tetragonal BaNb₇O₉ (barium niobium oxide) in P4/mmm | r2SCAN meta-GGA | magnetic moment per atom: 0.00 μB/atom